First-principles data

MgGeCS (space group Pmm2, #25), neutral germanium vacancy, 32-atom supercell, referenced to the pure elements | DFT-PBE (remark: doubtful: it includes the strain energy of another functional's geometry) | E_form 4.80 eV
Hf2TiN3 (space group P-3m1, #164), neutral nitrogen vacancy (site 1 of 4), 48-atom supercell, referenced to the pure elements | LAK (remark: doubtful: it includes the strain energy of another functional's geometry) | E_form 3.09 eV
Sn4SSe7, neutral Se vacancy (site 7 of 7) in a sheet, 36-atom cell, from the pure elements | DFT-r2SCAN (remark: doubtful: it includes the strain energy of another functional's geometry) | E_form 1.72 eV
In3P2As (space group I-4m2), neutral In vacancy (next to 4 P), 30-atom cell, from the pure elements | PW91 (remark: doubtful: it includes the strain energy of another functional's geometry) | E_form 3.70 eV
ScAl5N6 (space group R3, #146), neutral aluminum vacancy (site 2 of 3), 24-atom supercell, referenced to the pure elements | DFT (LDA) (remark: doubtful: it includes the strain energy of another functional's geometry) | E_form 9.57 eV
In2Al2P3As (space group P1, #1), neutral phosphorus antisite on the aluminum site (next to 2 As and 2 P), +0.5% biaxial strain in the (001) plane of the ordered structure, 32-atom supercell, referenced to the pure elements | DFT-PBEsol | E_form 2.75 eV
PtPd5Si3 (space group Amm2, #38), neutral palladium antisite on the silicon site (next to 8 Pd and 1 Pt), 36-atom supercell, referenced to the pure elements | DFT-PBEsol | E_form 2.92 eV
Mo3S4Te2, neutral molybdenum vacancy (next to 3 S and 3 Te) in a sheet, 27-atom supercell, referenced to the pure elements | DFT-PBEsol (remark: doubtful) | E_form 5.31 eV
Ga7P4As2Sb (space group P1, #1), neutral interstitial copper atom, 28-atom supercell, referenced to the pure elements | revPBE+D3(BJ) (remark: doubtful: it includes the strain energy of another functional's geometry) | E_form 2.18 eV
Al3PAs2 (space group Imm2), neutral Al vacancy (next to 3 As and 1 P), 30-atom cell, from the pure elements | DFT-r2SCAN | E_form 4.81 eV
ordered Ge0.1Si0.9 (space group R3m, #160), neutral germanium antisite on the silicon site (site 3 of 9), supercell of 30 atoms, under germanium-rich conditions | DFT (LDA) (remark: doubtful: it includes the strain energy of another functional's geometry) | E_form 0.03 eV
LaYAl2O6 (space group R32), neutral La-on-Y antisite, 40-atom cell, from the pure elements | SevenNet-0 (machine-learned potential) | E_form -0.13 eV